CaCo3Ir4O12 (Im-3) by PBE+U -> maximum atom-resolved spin moment 2.510 μ_B